Simulation summary

We ran r2SCAN on HSE06 geometries on Si on Al's site next to Ti on Al's site in wurtzite AlN [P63mc] (charge +1, spin 1/2, about C1 symmetry, nucleus: N with 3 Al at 1.87 to 1.88 Å and 1 Ti at 2.06 Å, 2.06 Å from the atom with the most spin) and found that its ¹⁴N quadrupole coupling constant e²qQ/h is 0.40 MHz and its Voronoi spin population of the atom is 0.029 electrons.